DFT results

At the r2SCAN+rVV10 on rescaled rev-vdW-DF2 geometries level, a layer of atomic H on the Rh(111) surface (hydrogen coverage 10.6 nm⁻²) (remark: the same calculation in rev-vdW-DF2 missed its lab check on pure metals; the slab may have a lower magnetic state) shows a mean adsorption energy per H atom (H taken from gaseous ½ H2, negative if exothermic) of -0.59 eV. At the BEEF-vdW on rescaled rev-vdW-DF2 geometries level, a layer of atomic H on the Ru/Si-terminated CsCl-type RuSi(110) surface (hydrogen coverage 9.6 nm⁻²) (remark: the same calculation in rev-vdW-DF2 missed its lab check on pure metals) shows a mean adsorption energy per H atom (H taken from gaseous ½ H2, negative if exothermic) of 0.00 eV.